At the r2SCAN+rVV10 level, polar orthorhombic (Pca21) ZrO$_2$ with Er on 6.25% of the cation sites and compensating vacancies on 1.56% of the O sites ((111) thin film under -2% biaxial strain, one quasirandom Zr$_{30}$Er$_2$O$_{63}$ supercell) shows a volume per cation site of 33.50 Å³, a mean polar displacement of the anions from their fluorite sites of 0.280 Å and a mean in-plane stress (positive if tensile) of -7.6 GPa. According to RPBE//rev-vdW-DF2, the reaction Ir(acac)(CO)2(g) + Al(CH3)3(g) → IrAl(s) + CH3C(O)CHCCH2(g) + 2/3 CH3CCH(g) + 3 CO(g) + 11/3 H2(g) (acac: acetylacetonate) (remark: this method missed its lab check, putting depositions too far uphill) has an electronic reaction energy of 4.91 eV, a reaction free energy with each gas at 1 bar (200 °C) of 0.06 eV, a reaction free energy with each gas at 1 bar (300 °C) of -0.76 eV and a reaction free energy with each gas at 1 bar (400 °C) of -1.59 eV.